rev-vdW-DF2 gives Sc(CH3C(O)CHC(CH2)O) adsorbed on Sc/Si-terminated ScSi(010) (axes c < a < b) a minimum adsorbate–surface Sc–Si distance of 2.67 angstrom, a shortest scandium-scandium bond from adsorbate to surface of 3.04 angstrom, a minimum adsorbate–surface C–Sc distance of 2.35 angstrom, a minimum adsorbate–surface O–Sc distance of 2.12 angstrom, a maximum C-C bond length within the adsorbate of 1.52 angstrom and a d_max(Sc-O) within the adsorbate of 2.01 angstrom.